Computed values

When the reaction [Cl]* + Hf(NMe2)4 → NMe2* + [Cl]Hf(NMe2)3 (Hf(NMe2)4 = tetrakis(dimethylamido)hafnium) at a full inhibitor layer of trichloro(propyl)silane (bound by Si(nPr)Cl3 → SiC3H7Cl2* + Cl*; 2.0 per nm²) on bare Cu(111) (1.48 nm² cell, gas at 10 Pa) is calculated with transition-state theory on optB88-vdW//r2SCAN+rVV10 (remark: not checked against measurements; from a constrained structure, not a true saddle; the separated products may be too high; with estimated vibrations), the log10 of the site-normalized net reaction rate in s⁻¹ at 150 °C, with competing channels neglected is -6.6, the log10 of the site-normalized net reaction rate in s⁻¹ at 250 °C, with competing channels neglected is -6.4 and the log10 of the site-normalized net reaction rate in s⁻¹ at 350 °C, with competing channels neglected is -6.2. When Mo_Y in rhombohedral FOY in R-3m is calculated with G₀W₀@r2SCAN + r2SCAN relaxation energies (remark: less sure for a partly filled d or f shell; the host's gap may be too narrow; not converged with the cell's size; not checked against measurements), the charge-state transition level (3+/2+) referenced to the VBM is 2.21 eV. When Sn single atom on freestanding 1H-MoS2 (monolayer) with a 21.8° tilt grain boundary of 5-7 dislocation cores and Mo-Mo bonds is calculated with rev-vdW-DF2 on r2SCAN+rVV10 geometries (remark: the same calculation in r2SCAN+rVV10 missed its lab check), the E_ads at the most favorable site, referenced to the isolated atom, positive for binding is 3.40 eV, the transition-state energy relative to the isolated atom, for passage through the sheet is -0.46 eV, the energy at the global minimum site vs. adatom on the pristine sheet is -2.19 eV and the relative energy of the pass-through transition state (zero: adatom on pristine sheet) is 0.75 eV. We ran r2SCAN + Boltzmann transport with a constant mean free path on Ge2Re in C2/m (r2SCAN structure, axes b < c < a) (remark: not checked against measurements) and found that its relative resistivity change in a transverse magnetic field (orbital effect, averaged over three axes, B times mean free path of 100 T nm) is 2.4 %, its relative resistivity change in a transverse magnetic field (orbital effect, averaged over three axes, B times mean free path of 1000 T nm) is 68 %, its longitudinal orbital magnetoresistance Δρ/ρ at Bℓ = 100 T nm, averaged over three axes is 0.88 % and its longitudinal orbital magnetoresistance Δρ/ρ at Bℓ = 1000 T nm, averaged over three axes is 16 %.